Calculated properties

a-InGaZnO4 cooled at a rate of 270 × 10¹² K/s, Zn atom (bonded to 4 O; 3.36 Å from the defect) at interstitial H (charge -1; as a hydroxyl; nearest metals Zn at 2.5 Å, In at 2.7 Å, Ga at 2.9 Å, In at 3.0 Å and In at 3.0 Å) by HSE06 on r²SCAN geometries (remark: such values missed their lab check; a learned potential made the glass; it may ionize in a larger cell; metals trap two of the electrons, and in HSE06 such forms are almost never as stable as charge +1) => electric quadrupole interaction constant C_Q(⁶⁷Zn) 18.0 MHz